Computed values

Within DFT (r2SCAN), La3Pd7Ge4 in C2/m is found to have a net moment of 0.00 μB per atom.
MgZrO3 in R3c, no. 161 was studied in phonons at Γ and the response to a field (r2SCAN), where its static permittivity, as AMSET was given it equals 18.3 and its polar phonon's effective energy equals 82 meV.
Within DFT (r2SCAN), D019 MoIr3(20-21) surface is found to have a surface energy of 3.09 J/m².
Within Boltzmann equation in r2SCAN+rVV10, CaIr2P2 in P3_221, no. 154 is found to have a share of the lattice thermal conductivity that is tunnelling between modes at 300 K by the Boltzmann equation in r2SCAN of 2.78 %, a ratio of the best direction's lattice thermal conductivity to the worst's at 300 K by the Boltzmann equation in r2SCAN of 1.65, a lattice thermal conductivity in its worst direction at 300 K by the Boltzmann equation in r2SCAN of 4.10 W/(m K), a mean width of the phonons, as a share of their frequency, at 300 K by the Boltzmann equation in r2SCAN of 0.97 % and a mean lattice thermal conductivity at 300 K by the Boltzmann equation in r2SCAN of 4.99 W/(m K).
Ta2Os5SiB2 in P4/mbm was studied in DFT (r2SCAN), where its shear modulus equals 185 GPa and its Young's modulus equals 470 GPa.
BaZn2Si2O7 in Cmcm, no. 63 was studied in DFT (r2SCAN), where its lattice thermal conductivity in its best direction at 300 K by the Boltzmann equation in r2SCAN equals 3.37 W/(m K).
LiGdSb2 in P4/nmm, no. 129 was studied in r2SCAN, with independent particles, where its film's extinction coefficient k at 365 nm equals 2.23 and its film's refractive index n at 365 nm equals 2.68.
Within r2SCAN+rVV10, wurtzite-derived Zn2PN3 is found to have a mean linear thermal expansion at 300 K in the full quasi-harmonic approximation by r2SCAN of 4.9 10⁻⁶/K, a share of the positive part of the expansion at 300 K that modes with a negative Grüneisen parameter cancel, by r2SCAN of 0.00 % and an adiabatic warming under pressure at 300 K by r2SCAN with dispersion forces of 1.66 K/GPa.
NbReSi in Ima2 was studied in DFT (r2SCAN), where its energy of formation equals -0.57 eV per atom.
MnP-type IrSi was studied in DFT (PBEsol), where its highest zone-centre line's slope with pressure equals 2.00 cm⁻¹ per GPa, its highest zone-centre line's Grüneisen parameter equals 1.02, its highest Raman-active line's slope with pressure equals 4.55 cm⁻¹ per GPa, its least Grüneisen parameter of a zone-centre line above 50 cm⁻¹ equals -0.11, its bulk modulus under hydrostatic pressure equals 220 GPa and its highest vibration at Γ, without the longitudinal shift equals 431 cm⁻¹.
CaYMg in P4/nmm, no. 129 was studied in DFT (r2SCAN), where its largest atomic moment equals 0.23 μB, its magnetisation equals 0.00 T, its size of the spin polarisation at Fermi level equals 0.00 % and its lead of parallel spins over the best other order equals -10 meV per magnetic atom.
Within r2SCAN+rVV10, CaAu(101) surface in Cmcm, no. 63 is found to have a work function of 3.04 eV.
Within DFT (r2SCAN), In7AlAs8 in F-43m, no. 216 (temperature: 900, carriers: electrons, doping: 19) is found to have a share of polar phonons in the pure crystal's scattering of electrons at 900 K of 92 %, a rate at which polar phonons scatter electrons in the pure crystal at 900 K of 23.3 per ps, an electrons' deformation potential of 6.6 eV and an electronic permittivity, as AMSET was given it of 12.0.
Within AMSET without the carriers' screening of phonons (r2SCAN's bands fitted to HSE06's, with spin-orbit coupling), chalcopyrite Ga2AsP in I-42d, no. 122 is found to have a mobility of holes at 600 K by AMSET of 97 cm²/(V s), a peak power factor with holes at 600 K by AMSET of 43.0 μW/(cm K²), a Seebeck coefficient with 10¹⁹ holes per cm³ at 600 K by AMSET of 382 μV/K, a peak figure of merit with holes at 600 K for an assumed lattice of 1.05, a mobility of holes at 600 K by AMSET along the second-best axis of 97 cm²/(V s) and a rate at which polar phonons scatter holes in the pure crystal at 600 K of 34.5 per ps.
ZrS in P4/nmm, no. 129 was studied in DFT (r2SCAN), where its density equals 5.69 g/cm³, its energy above competing phases equals 197 meV/atom and its states at Fermi level equals 0.67 per eV per atom.
Measurements on Sb2Te3 (R-3m) find a formation enthalpy of -56.49 kJ/mol (273 K, metal solution calorimetry). Within r2SCAN+rVV10, Sb2Te3 in R-3m, no. 166 is found to have an energy of formation of 0.04 eV per atom.
Sm4O4Se3 in Amm2, no. 38 was studied in r2SCAN+rVV10, where its bulk modulus equals 96 GPa.
Within Meep, on r2SCAN, Y4ZnGa3 in Imm2, no. 44 is found to have a wire-grid extinction ratio at 365 nm of 18.1 dB and a wire-grid transmittance at 365 nm of 66 %.
Within Meep, on r2SCAN, MnPd12Cu6 in R-3 is found to have a wire-grid extinction ratio at 193 nm of 8.3 dB and a wire-grid transmittance at 193 nm of 22 %.
BiMg2InN4(210) surface in Pmn2_1, no. 31 was studied in DFT (r2SCAN), where its surface energy equals 1.49 J/m².
Within Boltzmann equation in r2SCAN, Gd5Te7 in P-1, no. 2 (temperature: 300) is found to have a mean width of the phonons, as a share of their frequency, in r2SCAN at 300 K of 1.1 % and a share of the lattice thermal conductivity that is tunnelling between modes at 300 K by the Boltzmann equation in r2SCAN of 3.63 %.
defect chalcopyrite ZnGa2Te4 in I-4, no. 82 was studied in Boltzmann equation in r2SCAN, where its share of the lattice thermal conductivity that is tunnelling between modes at 300 K by the Boltzmann equation in r2SCAN equals 0.71 %, its ratio of the best direction's lattice thermal conductivity to the worst's at 300 K by the Boltzmann equation in r2SCAN equals 1.16, its lattice thermal conductivity in its worst direction at 300 K by the Boltzmann equation in r2SCAN equals 5.44 W/(m K), its mean width of the phonons, as a share of their frequency, at 300 K by the Boltzmann equation in r2SCAN equals 0.80 % and its mean lattice thermal conductivity in r2SCAN at 300 K equals 5.72 W/(m K).
Within r2SCAN+rVV10, HgZn4S5 in R3m, no. 160 is found to have an energy of formation of -0.80 eV per atom.
Mg2GeSiN4 in Pc, no. 7 was studied in hybrid DFT (HSE06), where its theoretical least direct gap equals 5.12 eV and its theoretical band gap with spin-orbit coupling equals 4.93 eV.